Q: What does HSEsol give for Ba2S3 (I41md)?
A: The atomic volume is 27.8 A^3/atom.

Task: estimate the DFT (r2SCAN) result for Sr3Lu4O9 (R32).
Answer: atomic volume 15.3 A^3/atom

Q: What does DFT (r2SCAN) give for hexagonal YCuAl (P-62m)?
A: The atomic volume is 19.0 A^3/atom.

Task: estimate the DFT (r2SCAN) result for monoclinic Ga₄SnO₈ (C2/m).
Answer: atomic volume 11.6 A^3/atom

Task: estimate the rev-vdW-DF2 result for Ge3AsP2 (C2/m).
Answer: atomic volume 22.1 A^3/atom

Task: estimate the DFT (r2SCAN) result for monoclinic Ba₂CuO₂Se (C2/m).
Answer: atomic volume 26.4 A^3/atom

Task: estimate the DFT (r2SCAN) result for tetragonal Rh₃Pt (I4/mmm).
Answer: atomic volume 14.1 A^3/atom

Task: estimate the DFT (r2SCAN) result for trigonal Sc₂C (P-3m1).
Answer: atomic volume 18.1 A^3/atom